DFT results

At the HSE06 on r2SCAN geometries level, an O atom (bonded to 2 In and 2 Zn; 3.41 Å from the defect) at interstitial H (charge +1; as a hydroxyl; nearest metals Zn at 2.4 Å, In at 2.6 Å, In at 2.7 Å, Zn at 2.9 Å and Zn at 3.0 Å) in amorphous InGaZnO4 quenched at 3 K/ps (remark: such values missed their lab check; a learned potential made the glass) shows a C_Q (e²qQ/h) of ¹⁷O of 2.10 MHz.